lanthanum silver nitride (La6Ag3N) (P21/c) / DFT (r2SCAN) / net magnetization: 0.062 T / spin polarization at E_F: 1 %
Ba2Pd6ZnAs (C2/m) / DFT (r2SCAN) / bulk modulus B_0: 76 GPa
Co6AlGe (P4/mmm) / DFT (r2SCAN) / volume dependence of the magnetic moment, ∂ln m/∂ln V: 0.90 / incompressibility K: 164 GPa
Pu2C3 (I-43d) / DFT (r2SCAN) / 6d orbital population per Pu atom (occupied states): 2.1 / Pu 6d-band center vs. E_F (occupied states): -3.61 eV / 5f orbital population per Pu atom (occupied states): 5.2 / Pu 5f-band center vs. E_F (occupied states): -1.08 eV / 2p orbital population per C atom (occupied states): 2.9 / C 2p-band center vs. E_F (occupied states): -4.31 eV